DFT results

crystal  symmetry  case  theory  remark  γ_surf [J m-2]
Fe₄Co₅(110) surface  I4/mmm  t_film = 11.9 Å  DFT (r2SCAN)  -  2.5
Ta₅VMo₄(110) surface  P4/mmm  t_film = 4.5 Å  r²SCAN+SOC  doubtful: it includes the strain energy of another functional's geometry  2.8
Ni7Al3  C2/m  (010) surface, 3.6 Å film  WC  doubtful: it includes the strain energy of another functional's geometry  2.6
HgP₂(001) surface  P4₃2₁2  t_film = 9.8 Å  r²SCAN+SOC  doubtful: it includes the strain energy of another functional's geometry  0.4
MgSn₄Te₅(11-20) surface  R-3m  t_film = 8.8 Å  hybrid DFT (HSE06)  doubtful: it includes the strain energy of another functional's geometry  0.2
CaNi₂P₄(010) surface  Fddd  t_film = 11.5 Å  DFT (r2SCAN)  -  1.1
UMn₄P₂(001) surface  P4₂/mnm  t_film = 3.6 Å  DFT (r2SCAN)  doubtful: it includes the strain energy of another functional's geometry  2.1
ZnInPS(11-20) surface  R3m  t_film = 12.0 Å  DFT (r2SCAN)  -  0.5
Y₃Ru₂Zn(101) surface  P4/mmm  t_film = 12.9 Å  WC  doubtful: it includes the strain energy of another functional's geometry  1.9
Mg₂Rh₆C(111) surface  Fm-3m  t_film = 9.0 Å  PET-OMat-S (machine-learned potential)  -  1.7
Sr₂CuGa(11-20) surface  R3m  t_film = 4.3 Å  DFT (r2SCAN)  -  0.6
Sc₆Sn₂O(111) surface  Fm-3m  t_film = 20.5 Å  DFT-PBEsol  -  1.3
Mg₂PtPd₃(010) surface  Cmmm  t_film = 18.2 Å  HSEsol  doubtful: it includes the strain energy of another functional's geometry  1.5
Mg₅ZnGa₆(001) surface  Immm  t_film = 6.3 Å  hybrid DFT (HSE06)  doubtful: it includes the strain energy of another functional's geometry  0.7
Zr₃GaO(100) surface  Cmcm  t_film = 5.2 Å  SevenNet-0 (machine-learned potential)  -  1.5
NbCo₃Al₂(110) surface  P4/mmm  t_film = 7.8 Å  MACE-MPA-0 (machine-learned potential)  -  2.0